Calculations on aluminum vacancy near the Al2O3/Al0.25Ga0.75N(0001) interface (3.4 Å into the Al0.25Ga0.75N from interface 1, the Ga face, (0001), of Al0.25Ga0.75N against Al2O3, at a site bonded to 4 N) with HISS (remark: one site in one model; a broken-symmetry spin state; the same calculation in HSE06 missed its lab check) yield a transition level above valence band of Al0.25Ga0.75N (+1/0) of 1.42 eV.
Calculations on a Ga atom (bonded to 4 O; 3.50 Å from the defect) at an O vacancy with one H 2.2 Å away (charge -1; as H on metal; the missing O was bonded to 1 Ga and 3 Zn; the metals nearest to the vacant site are Ga at 1.5 Å, Zn at 1.7 Å, Zn at 1.8 Å, Zn at 2.0 Å and Ga at 3.3 Å) in amorphous Ga-Zn oxide (Ga:Zn = 1:1) with r2SCAN (remark: not checked against measurements; a learned potential made the glass; metals trap two of the electrons; without the cell's charged background, about 0.2 eV higher per unit of positive charge; with the core hole its sign may differ) yield an initial-state Ga 1s binding-energy shift (relative to its element's mean in the defect-free film) of 0.30 eV and an initial-state Ga 1s binding-energy shift (relative to the same atom without the defect) of 0.17 eV.
With LDA, we obtain for planar-constrained hexagonal h-Al0.67Sc0.33N with 2.08% of the cations replaced by Mg and 2.08% by Si (stress-free, one quasi-random Al30Sc16SiMgN48 cell) (remark: not checked against measurements) an energy relative to the wurtzite phase of 30.4 meV per formula unit.
With ωB97M-V/SMD//B3LYP-D4, we obtain for the aqueous cleavage of the Zn-O bond of Zn(OH)(H2O)2-OZn(OH)(H2O)2 (a cluster model of an oxide of In, Ga, Zn or Sn, such as IGZO or ITO) by H2O2 (keeping its O-O bond) (3 further explicit waters, etchant at 1 mol/L, a path on which the metal first binds the new group) (remark: this method missed its lab check; the metal has fewer neighbors than in many solids, so may react far more easily than its film; the metal may hold too few waters; ωB97M-V's barriers on metals are below measured ones; forms with a further bridge, which can be much lower, were left out) a log10 of the Eyring rate per bond in s⁻¹ (25 °C, 1 mol/L of etchant) of 7.4.
With r²SCAN+rVV10, we obtain for the reaction O-H* + Ti(NMe2)4 → O-Ti(NMe2)3* + HNMe2 (first ligand exchange) on hydroxyl-terminated hexagonal La2O3(0001) with a surface OH density of 10.0 nm⁻² (1.20 nm² cell) a Bader charge of the reacting O atom at the transition state of -1.34 e, a Bader charge of the reacting H atom at the transition state of 0.56 e, a Bader charge of the reacting Ti atom at the transition state of 2.11 e and a Bader charge of the reacting N atom at the transition state of -1.20 e.
With RPBE//rev-vdW-DF2, we obtain for the reaction Co(iPr-dad)2(g) + 2 SiH4(g) → CoSi2(s) + 6 C2H4(g) + 4 HCN(g) + 6 H2(g) (iPr-dad: 1,4-diisopropyl-1,4-diazabutadiene) (remark: this method missed its lab check, putting depositions too far uphill) an electronic reaction energy of 6.48 eV, a reaction free energy with each gas at 1 bar (200 °C) of -4.14 eV, a reaction free energy with each gas at 1 bar (300 °C) of -6.06 eV and a reaction free energy with each gas at 1 bar (400 °C) of -7.99 eV.
Calculations on a surface Ni atom (bonded to 4 Si, and to Hf of the adsorbate; 0.1 Å below the adsorbate-free surface's top heavy atom) beside intact adsorbed Hf(NMe2)4 on bare (010) surface of NiSi (space group Pnma, b < a and b < c) (coverage 0.44 per nm²) with r²SCAN ΔSCF on r²SCAN+rVV10 geometries (remark: its lab check passed, but had no case like this; the thin slab distorts; the surface is metastable, as it has a lower form; partly dissociated, with a bond stretched by over 18%) yield a core-level Ni 2p3/2 binding-energy shift (relative to the substrate's own line) of -0.66 eV, an initial-state part of the Ni 2p3/2 shift (relative to the substrate's own line) of -0.78 eV and a final-state (screening) part of the Ni 2p3/2 shift (relative to the substrate's own line) of 0.12 eV.
With DD-r²SCAN, we obtain for an As atom occupying an O lattice site in wurtzite zinc oxide (net spin 1 μB at charge 0 and 0 μB at charge -1) (remark: such barriers missed their lab check, and real ones can be far lower) a classical capture barrier from the configuration-coordinate curves (electron capture at charge 0) of 0.03 eV, a Marcus capture barrier (electron capture at charge 0) of 0.03 eV and a Marcus capture barrier (hole capture at charge -1) of 1.19 eV.
Calculations on Be substituting for Au at the (111) coherent twin boundary in Au (gold) [Fm-3m] with PBEsol on rescaled r²SCAN geometries (VASP) (remark: not checked against measurements; a lower structure may be missing) yield a segregation energy (on the site nearest the fault plane, negative if bound) of 0.009 eV and a segregation energy (on the lowest site near the fault, negative if bound) of 0.012 eV.
With r²SCAN+rVV10, we obtain for polar orthorhombic ZrO2 (space group Pca2₁) ((101) film at -1% biaxial strain, uniform polarization reversal with the polar and spacer layers swapping roles) (remark: another path to the same state is lower) a volume per cation site (at the transition state) of 35.08 Å³ and a calculated band gap (at the transition state) of 4.82 eV.
With HSE06 on r²SCAN+rVV10 geometries, we obtain for zincblende ZnO with 33.3% Mn cation substitution (stress-free, one quasi-random Zn32Mn16O48 cell) (remark: not checked against measurements; an electronic state is unsure; a structure has almost no gap, so the k-mesh may be too coarse) an energy relative to the wurtzite phase of 24.0 meV per formula unit.
With r2SCAN, we obtain for an In atom (neighbours O at 2.09, 2.15, 2.17 and 2.19 Å; nearest metal Zn at 2.97 Å; 2.38 Å from the defect) at an O vacancy holding one H (charge 0; as H on metal; the missing O was bonded to 1 In, 1 Ga and 2 Zn; nearest metals Ga at 1.8 Å, Zn at 1.9 Å, Zn at 2.2 Å, In at 2.4 Å and Zn at 3.4 Å) in InGaZnO4 quenched into the amorphous state at 270 K ps⁻¹ (remark: not checked against measurements; a learned potential made the glass; it may ionize in a larger cell; this method's Ga and In couplings were 30 to 70% too small in two measured radicals; the isotropic part lacks core polarization; this form is never the stable one in HSE06) an isotropic ¹¹⁵In hyperfine coupling of 1450 MHz, a principal ¹¹⁵In hyperfine value (smallest in size) of 1410 MHz, a principal ¹¹⁵In hyperfine value (middle in size) of 1414 MHz and a principal ¹¹⁵In hyperfine value (largest in size) of 1527 MHz.
With RPBE//rev-vdW-DF2, we obtain for the reaction Co(acac)2* → Co(acac)* + acac* on Co/Si-terminated CoSi(100) precovered with 3.8 I per nm² (1.56 nm² cell, acac: acetylacetonate) (remark: a pose with a barely broken bond is lower; an adsorbed state may be short-lived; the surface itself rearranges; the search may have missed a lower arrangement of the layer; a lower path may have been missed; only an estimate, as no saddle converged; the reactant is unbound in this method, so this means little) an activation barrier from the adsorbed reactant of 0.58 eV.
Calculations on antipolar orthorhombic (Pbca) Hf0.5Zr0.5O2 with Gd on 12.5% of the cation sites and F on 6.25% of the anion sites (stress-free, one quasi-random Hf14Zr14Gd4O60F4 cell) with HSE06 on r²SCAN+rVV10 geometries (remark: not checked against measurements; 4f levels left out) yield a calculated band gap (counting any defect levels) of 5.62 eV.
With r2SCAN, we obtain for a substrate-free layer, 0.68 nm thick, parallel to the (11-20) plane of Ru (ruthenium) [P63/mmc] (5 atomic layers, with 5 F atoms/nm² adsorbed in an ordered layer on the top face, 300 K, current along [0001]) (remark: not checked against measurements; magnetic here, unlike the bulk, perhaps spuriously; functionals differ widely on its moments) a ballistic conductance per width of 7.36 G₀/nm, a ballistic conductance per cross-sectional area of 0.843 ×10¹⁵ S/m², a ratio to the bulk's ballistic conductance per area of 0.501, a ratio to the bulk's conductivity (at the same constant relaxation time) of 0.209, a share of the ballistic conductance in the majority spin channel of 49 % and a ratio to the clean film's ballistic conductance (along the same crystal direction) of 0.759.
With HISS, we obtain for Zn_Al near the a-Al2O3/a-InGaZnO4 interface (5.0 Å into the amorphous Al2O3 from interface 1, at a site bonded to 5 O) (remark: one site in one model; not converged with the cell's size; the same calculation in HSE06 missed its lab check) a transition level above valence band of amorphous InGaZnO4 (0/-1) of 2.38 eV.
Calculations on cyclo[C(CH3)CH2CH2CH2CH] on D0₂₃ ZrAl3(110) with Al termination with detailed balance with unit sticking on rev-vdW-DF2 (remark: this method missed its lab check on binding energies) yield a log10 of the desorption rate constant in s⁻¹ (200 °C) of 8.8, a log10 of the desorption rate constant in s⁻¹ (300 °C) of 10.4 and a log10 of the desorption rate constant in s⁻¹ (400 °C) of 11.5.
With HSE06, we obtain for a C atom (bonded to 4 Si at 1.79 to 1.86 Å; 2.7 Å from the defect's centre; 1.6 Å into the 4H-SiC from the interface at the Si face (0001) of 4H-SiC) at interstitial H (charge 0; spin moment 1 μB; 1.1 Å into the amorphous SiO2 from the interface at the Si face (0001) of 4H-SiC) in a stack of nitrided SiO2/4H-SiC (polar faces) (remark: one small model of the interface) an intrinsic-atomic-orbital (IAO) charge of C (ground state) of -1.09 e.
Calculations on a vacancy on the Al sublattice adjacent to a Ga atom occupying an Al lattice site in α-alumina (charge -1, spin 1, about C1 symmetry, nucleus: O with 3 Al at 1.87 to 1.99 Å, with the most spin) with DD-PBE0 on HSE06 geometries yield an isotropic ¹⁷O hyperfine coupling a of -30.1 MHz, an axial ¹⁷O hyperfine coupling b (A∥ = a + 2b) of -64.9 MHz, a quadrupole coupling eQVzz/h of ¹⁷O of -13.9 MHz and a net spin on the atom (in its Voronoi cell) of 0.844 electrons.
With r2SCAN, we obtain for an Y atom occupying a Hf lattice site adjacent to a B atom occupying a Si lattice site in hafnon (hafnium silicate) (charge 0) a Bader charge of O (mean over 2 atoms 3.0 Å from the defect's centre) of -1.51 e, a Bader charge of O (one atom 3.9 Å from the defect's centre) of -1.50 e, a Bader charge of Hf (one atom 3.9 Å from the defect's centre) of 2.73 e, a Bader charge of O (one atom 4.1 Å from the defect's centre) of -1.50 e, a Bader charge of Si (one atom 4.3 Å from the defect's centre) of 3.19 e and a Bader charge of O (one atom 4.7 Å from the defect's centre) of -1.48 e.
Calculations on the reaction Si-O + CH3OH → Si-OCH3 + H-O of one molecule with one Si-O bond in Zn2SiO4 with an amorphous structure (at one 1.66 Å bond picked for a low transition state and for a low product, with the attacked Si bonded to 4 O, and the leaving O to 1 Si and 2 Zn at angles of 125° and 130° to the bond) with r²SCAN+rVV10 (remark: a learned potential made the glass; other bonds change too; includes a settling of the glass itself) yield a zero-point correction to the reaction energy (from the free gas and the empty glass) of 0.09 eV.
With r²SCAN-D4/SMD//B3LYP-D4, we obtain for H2O2 + GeF2(OH)(SiH3) → H2O + GeF2(OH)(OSiH3) (in water) (undissociated molecules at 1 mol/L in pure water, no explicit solvent) (remark: checked against only a few measurements) a Gibbs energy of reaction at 25 °C of -409.7 kJ/mol.
Calculations on a Zr atom (bonded to 6 O at 2.02 to 2.32 Å; 2.2 Å from the defect's centre; 6.3 Å into the orthorhombic Hf0.5Zr0.5O2 from the interface) at an O vacancy (charge 0; 4.5 Å into the orthorhombic Hf0.5Zr0.5O2 from the interface) in a stack of Hf0.5Zr0.5O2 (orthorhombic, (100) orientation) on SiO2 (amorphous) with r²SCAN ΔSCF on HSE06 geometries (remark: atoms' shifts narrowly missed their lab check; one small model of the interface; the alloy is an ordered stand-in) yield a core-level Zr 3d binding-energy shift (relative to the mean line inside the orthorhombic Hf0.5Zr0.5O2 without the defect) of -0.85 eV.
Calculations on the aqueous cleavage of the Si-N bond of SiF3-NHSiH3 (a cluster model of silicon nitride) by water (6 further explicit waters, in pure water, associative path) with ωB97M-V/SMD//B3LYP-D4 (remark: this method missed its lab check; the change with temperature is unreliable; rough, as its top isn't a saddle; ωB97M-V's Si-N barriers are far below those from measured etch rates) yield a Gibbs energy barrier at 80 °C (largest rise from the reactants or any minimum reached first) of 34.3 kJ/mol, a log10 of the Eyring rate per bond in s⁻¹ (80 °C, in pure water) of 7.8, a Gibbs energy barrier at 160 °C (largest rise from the reactants or any minimum reached first) of 46.7 kJ/mol and a log10 of the Eyring rate per bond in s⁻¹ (160 °C, in pure water) of 7.3.